Simulation summary

[HSE06+D3] rhombohedral TiAsPS6 (R3): volume per atom = 23.5 Å3/atom
[HSEsol] In3Al2Ga2SbAs6 (Cm): electron effective mass = 0.06 m_0
[PET-MAD-S 1.6 (machine-learned potential)] tetragonal MgScTa (I4mm), keeping the MgScZr lattice: lowest ω_opt(Γ) (< 0 if imaginary) = 162.2 cm-1
[DFT-r2SCAN] KLuO2 (P63/mmc): lowest ω_opt(Γ) (< 0 if imaginary) = 42.34 cm-1, mean electronic dielectric constant ε∞ = 3.433, n_avg (long-wavelength limit, mean over directions) = 1.853, extraordinary minus ordinary refractive index = -0.140